Simulation summary

substitutional F at a site 4.1 Å below the Cu(111) surface was studied in BEEF-vdW on rescaled rev-vdW-DF2 geometries (remark: the same calculation in rev-vdW-DF2 missed its lab check on pure metals), where its substitution energy of F for Cu (F referenced to gas-phase HF minus ½ H2, Cu to solid Cu) equals 1.65 eV.

Within HSE06-D3(BJ)//r2SCAN+rVV10, bis(ethylcyclopentadienyl)ruthenium adsorbed on a full inhibitor layer of (dimethylamino)trimethylsilane (bound by SiMe3(NMe2) + H* → SiC3H9* + C2H7N; 0.7 per nm²) on methyl-terminated amorphous SiO2 with residual OH (2.8 Si-CH3 and 1.4 OH per nm²), a model of SiOCH (1.45 nm² supercell) (remark: not checked against measurements; one patch of a glass that a learned potential made; the slab may have a lower form) is found to have a non-dissociative adsorption energy (negative if bound) of -0.82 eV.

Within r2SCAN ΔSCF on r2SCAN+rVV10 geometries, a C atom (bonded to 3 H and Si; C-Si 1.86 Å) of intact adsorbed SiMe3(OMe) on clean α-Al2O3(0001) (adsorbate coverage of 0.73 per nm²) (remark: not checked against measurements; at best metastable, as a reacted form is lower) is found to have a core-level C 1s binding-energy shift (relative to C bonded to 3 H and Si in gaseous SiMe3(OMe)) of 0.36 eV, an initial-state part of the C 1s shift (relative to C bonded to 3 H and Si in gaseous SiMe3(OMe)) of 1.01 eV and a final-state (screening) part of the C 1s shift (relative to C bonded to 3 H and Si in gaseous SiMe3(OMe)) of -0.65 eV.

Within optB88-vdW//r2SCAN+rVV10, the reaction SiPh(OMe)3 → SiPh(OMe)2* + OMe* (SiPh(OMe)3 = trimethoxy(phenyl)silane) on Mo (110), bare (1.12 nm² supercell) (remark: r2SCAN+rVV10 missed its lab check on barriers; crowded by its periodic images) is found to have an ETS − EIS, with the adsorbed state as initial state (IS) of 0.51 eV and an ETS relative to the separated reactants of -3.30 eV.

the CH3CH(CH3)O* + NH3* → CH3CH(CH3)OH* + NH2* step on the (100) surface of TiN with mixed N/Ti termination was studied in r2SCAN+rVV10//rev-vdW-DF2 (remark: the same calculation in rev-vdW-DF2 missed its lab check; the saddle has no imaginary mode on a rigid slab; the top lies below the separated reactants or products), where its transition-state energy relative to the separately adsorbed reactants equals 0.79 eV.

An O atom (bonded to 2 In and 1 Ga; 3.39 Å from the defect) at interstitial H (charge -1; as H on metal; nearest metals Zn at 1.7 Å, Ga at 1.8 Å, Ga at 3.0 Å, Zn at 3.3 Å and Ga at 3.3 Å) in amorphous InGaZnO4 (cooled at 3 K/ps) was studied in r2SCAN (remark: such values missed their lab check; a learned potential made the glass; usually not the lowest form at this charge; includes a lasting rearrangement of the glass), where its nuclear quadrupole coupling constant C_Q of ¹⁷O equals 3.72 MHz and its EFG asymmetry parameter η equals 0.65.

Within r2SCAN+rVV10, initially bare bixbyite In2O3(111), after adsorbing 1.7 HBr per nm² (1.78 nm² cell) is found to have a mean Bader charge before modification of surface In bonded to 1 Br of the added atoms of 1.89 e, a Q_Bader (mean, after modification) of surface In bonded to 1 added Br of 1.91 e, a pre-modification average In–O back-bond distance (bonds that remain unbroken) at surface In sites that bind 1 added Br of 2.152 angstrom and a mean In–O back-bond length after modification, intact back bonds of surface In bonded to 1 added Br of 2.187 angstrom.

a free-standing HfO2 slab (parent phase: polar orthorhombic Pca21, orientation: (001), cation layers: 6) (polar c axis, -1.5% in-plane biaxial strain, 1 OH⁻ on the P+ face and 1 H⁺ on the P− face per 25 Å²) was studied in r2SCAN on r2SCAN+rVV10 geometries (remark: not checked against measurements; sensitive to the arrangement of H), where its vacuum level offset ΔE_vac (positive polar face minus negative polar face) equals -0.35 eV.